Computed values

rev-vdW-DF2 predicts that monolayer SnSe2 on a polar monolayer of CuBiP2Se6 (√3×√3 on 1×1 cells, rotated by 30°, the polar layer strained to fit, the polar layer's dipole away from SnSe2, which lies on its side without the Cu) (remark: not checked against measurements) has a vacuum-to-vacuum electrostatic potential step (top minus bottom) of -0.470 V.